Task: estimate the r2SCAN+rVV10//rev-vdW-DF2 result for Mo(PhEt)2 adsorbed on Mo(110) precovered with 9.1 O per nm² (1.75 nm² cell, PhEt: ethylbenzene) (remark: the same calculation in rev-vdW-DF2 missed its lab check on clean surfaces; includes a transfer of charge that depends on the cell, and is probably overstated; it binds differently on the clean surface).
Answer: shift in adsorption energy vs. the clean surface (positive if weaker) 0.47 eV

Q: What does r2SCAN give for polar orthorhombic (Pca21) HfO2 with Ce on 6.25% of the cation sites (clamped to the polar phase's (001) plane at 0% biaxial strain, in its own lowest orientation, one quasi-random Hf30Ce2O64 cell) (remark: not checked against measurements)?
A: The energy difference from the polar Pca2_1 film, E − E_film(Pca2_1) is 0.0 meV per formula unit.